{"formula": "bcc tantalum", "case": "interstitial F diffusion", "xc": "r2SCAN", "Em (3D) [eV]": 0.49}
{"formula": "monoclinic CdSiAsP", "sg": "Cc", "case": "point defect V_P", "xc": "r2SCAN with HSE06 band edges", "remark": "further charges may be stable", "zero-phonon line energy E_ZPL for capture of an electron by the defect with charge 0 [eV]": 1.18, "Franck–Condon shift for electron capture at charge 0 [eV]": 0.33, "peak photon energy emitted if electron capture by the 0 charge state is radiative [eV]": 0.86, "emission linewidth at 300 K for electron capture by the 0 charge state [eV]": 0.32}
{"formula": "stannite Cu2HgGeS4(101) slab", "sg": "I-42m", "case": "terminated by a half layer of Hg, with S beneath, from the bulk band edges", "xc": "HSE06", "ionization potential [eV]": 5.5}
{"formula": "K6Si2O7", "sg": "P21/c", "case": "P on Si's site, in the growth that favours it most", "xc": "r2SCAN with HSE06 band edges", "remark": "further charges may be stable", "charge-state +1 formation energy (EF at the VB maximum) [eV]": -2.58, "charge-state -1 formation energy (EF at the VB maximum) [eV]": 6.59}
{"formula": "orthorhombic CuIrSiS4(110) slab", "sg": "Imma", "case": "terminated by a half layer of Cu, with 2 S beneath, from the bulk band edges", "xc": "r2SCAN", "ionization potential [eV]": 5.6}
{"formula": "orthorhombic Hf2Ni5P3", "sg": "Cmc2_1", "xc": "r2SCAN", "nearest-neighbour bond length d(Ni–P) [angstrom]": 2.20, "nearest-neighbour bond length d(Hf–P) [angstrom]": 2.51, "nearest-neighbour bond length d(Hf–Ni) [angstrom]": 2.68}
{"formula": "sodalite-type Mg4P6N12S", "case": "hole trapped by its own lattice distortion", "xc": "r2SCAN", "EST [eV]": 0.41, "trap level above the valence band edge [eV]": 1.01, "lattice distortion energy [eV]": 0.60, "hopping activation energy Ea [eV]": 0.15}
{"formula": "triclinic Cs3InP2(110) slab", "sg": "P-1", "case": "Cs-terminated, with Cs and 2 Cs beneath", "xc": "r2SCAN+rVV10", "displacement of surface cesium atoms away from the middle of the slab [angstrom]": -0.14}
{"formula": "monoclinic Sc2FeSi2(001) slab", "sg": "C2/m", "case": "Sc-terminated, with Si beneath", "xc": "r2SCAN", "isotropic surface stress f (tensile positive) [N/m]": 1.1}
{"formula": "TiO1.938Se0.062", "sg": "Pbca", "case": "randomly mixed alloy", "xc": "r2SCAN", "E_mix [meV/atom]": 53.5, "regular-solution coefficient of the mixing energy [eV per shared site]": 2.652, "ρ_calc [g/cm³]": 4.18, "departure of the cell volume from Vegard's law (positive if larger) [%]": 0.7}
{"formula": "Co2Mn0.25V0.75Al", "sg": "Fm-3m", "case": "randomly mixed alloy", "xc": "r2SCAN", "E_mix [meV/atom]": -17.3, "regular-solution coefficient of the mixing energy [eV per shared site]": -0.369, "net spin magnetization [μB per atom]": 0.62, "ρ_calc [g/cm³]": 7.02, "departure of the cell volume from Vegard's law (positive if larger) [%]": 0.3}
{"formula": "monoclinic Li2In2SiSe6", "sg": "Cc", "case": "point defect Cr_Li, site 4a at 0 0.1 0", "xc": "DD-RSH-CAM", "trap level Et − Ev (+1/0) [eV]": 2.52, "trap depth Ec − Et (+1/0) [eV]": 0.48}